crystal  symmetry  case  functional  remark  result
polar dissociation of an isolated SiBr2I molecule to SiBr2⁺ and I⁻ by electron impact  -  -  r2SCAN-D4//ωB97X-D3(BJ)  not checked against measurements  thermodynamic energy threshold E_thr at 0 K 7.71 eV
Ni(tmeda)Cl adsorbed on Ni/Si-terminated NiSi(111)  -  tmeda: tetramethylethylenediamine  optB88-vdW//rev-vdW-DF2  the same calculation in rev-vdW-DF2 missed its lab check  formation energy E_f with respect to solid nickel and gaseous CH4, NH3, HCl and H2 2.19 eV
low-density amorphous InGaZnO4 (5.53 g/cm³)  -  In atom (with a share of the trapped electrons; neighbours O at 2.09, 2.12, 2.14 and 2.23 Å; nearest metal In at 2.77 Å; 5.63 Å from the defect) at interstitial H (charge -1; as a hydroxyl; nearest metals Zn at 2.4 Å, Zn at 2.4 Å, Ga at 2.5 Å, In at 2.9 Å and Ga at 2.9 Å)  r2SCAN ΔSCF  not checked against measurements; a learned potential made the glass; metals trap two of the electrons, and in HSE06 such forms are almost never as stable as charge +1; includes a lasting rearrangement of the glass; without the cell's charged background, about 0.2 eV higher per unit of positive charge  In 3d core-level shift (CLS) from the mean In binding energy in the pristine film -0.23 eV
clean (110) surface of tungsten  -  reaction thiophene → C4H3S* + H* (by C-H scission), 1.13 nm² cell  r2SCAN+rVV10  this method missed its lab check on barriers  energy barrier with respect to the adsorbed state 0.83 eV; energy of the transition state with respect to the separated reactants -2.24 eV
NbO(O2)2(H2O)2⁻ (aq)  -  roughly pentagonal bipyramidal, singlet, ligand bound by 4 O; ligand, in any protonation state: peroxide  ωB97M-V/SMD//B3LYP-D4 with no outer waters  -  HOMO energy -8.864 eV; orbital energy of the possibly diffuse LUMO 0.790 eV; continuum solvation energy -401.1 kJ mol⁻¹; magnitude of the dipole moment with the center of mass as origin 12.67 D
pristine cobalt (0001) substrate  -  Mo atom (bonded to 5 Cl, and to 4 Co of the surface) of intact adsorbed MoCl5, coverage 1.19 per nm²  RPBE ΔSCF on r2SCAN+rVV10 geometries  its lab check passed, but had no case like this; its calibration, in a metal, may not carry over; at best metastable, as a reacted form is lower; about the mean of a spin-split line; may include a change of magnetic state; less sure for a transition metal in a compound  Mo 3d5/2 core-level binding energy relative to E_F (calibrated against one experimental peak) 228.31 eV
F-terminated β-Ga2O3(010) (11.6 F/nm²)  -  ligand transfer F* + SiHCl(CH3)2 → Cl* + SiHF(CH3)2, which hands Cl to a top Ga atom (originally bonded to 3 F and 2 O), 1.37 nm² cell  r2SCAN+rVV10  this method missed its lab check on barriers; includes a rearrangement after desorption; the surface is metastable, as it has a lower form  overall barrier including desorption (largest rise from any state to a later one) 0.54 eV
orthorhombic YPtSn  Pnma  r2SCAN structure, axes b < a < c  r2SCAN with spin–orbit coupling  -  average Fermi velocity 5.34 ×10⁵ m/s
amorphous Al2O3 with 7.2 F atoms/nm²  -  surface Al atom (bonded to F and 4 O, and to F of the adsorbate; 1.6 Å below the adsorbate-free surface's top heavy atom) beside intact adsorbed ClF3, coverage 0.90 per nm²  r2SCAN ΔSCF on r2SCAN+rVV10 geometries  its lab check passed, but had no case like this; one small patch, and a learned potential made the glass; the surface is metastable, as it has a lower form; partly dissociated, with a bond stretched by over 18%; its calibration, in a metal, may not carry over; a bond of the surface opens  Al 2p3/2 binding energy (referenced to the vacuum level of the adsorbate-free surface, calibrated to one measured line) 81.80 eV
tungstenite (tungsten disulfide)  P63/mmc  Li dopant on a W site (Li_W)  r2SCAN+rVV10 with HSE06 band edges  a charge may not be stable  lowest stable charge state -3 e
hydroxylated m-ZrO2(-111) slab carrying 4.5 bridging OH per nm²  -  reaction [C4H9S]* + Ru(EtCp)2 → EtCp* + [C4H9S]Ru(EtCp) (Ru(EtCp)2 = bis(ethylcyclopentadienyl)ruthenium) at a full inhibitor layer of butanethiol (bound by BuSH + OH* → C4H9S* + H2O; 3.0 per nm²), 1.33 nm² cell, gas at 10 Pa  transition-state theory on ωB97M-V//r2SCAN+rVV10  not checked against measurements; no saddle was found; the products lie above the transition state; with estimated vibrations  log10 of the reaction probability per impingement at T = 250 °C -32.5
monoclinic ordered In0.125Al0.875N  Cm  Si dopant on a N site (Si_N), an ordered alloy, on the 2a site with 4 Al neighbours at a mean 1.94 Å, with the pure elements as reservoirs  rev-vdW-DF2 with HSE06 band edges  not checked against measurements  defect formation energy E^f for a mid-gap Fermi level 7.30 eV; thermodynamically stable charge state at E_F = E_VBM + E_g/2 0.00 e
H + Cu system (two neutral atoms in free space)  -  lowest electronic state found, relative to the separate atoms  scalar-relativistic r2SCAN  not checked against measurements  interatomic potential at 1.2 Å -2.299 eV
Si2N2O  Cmc21  Mn on Si's site, in its lowest form at each charge  DD-r2SCAN  not checked against measurements  ε(2-/-) − E_v 4.47 eV; pressure coefficient of the (-1/-2) transition level relative to the valence band maximum 39 meV/GPa; pressure coefficient of E_C − ε(-1/-2) 25 meV/GPa
rutile TiO2  -  (100) film at +0.5% biaxial strain, space group Pnnm  r2SCAN+rVV10  not checked against measurements  elastic strain energy relative to the stress-free state 1.8 meV per formula unit; average in-plane stress σ_avg (> 0 for tension) 1.7 GPa
gaseous MoO(OEt)  -  name: ethoxooxomolybdenum  ωB97X-D3(BJ)  -  net Hirshfeld charge on the Mo atom 0.58 e; Hirshfeld charge of the lone O atom attached to the central Mo atom -0.40 e; Hirshfeld charge on the ethoxy ligand -0.18 e; Hirshfeld ρ_s(Mo) 2.90; Hirshfeld N_α − N_β for the terminal O on the central Mo 0.03; Hirshfeld spin population on the ethoxy ligand 0.07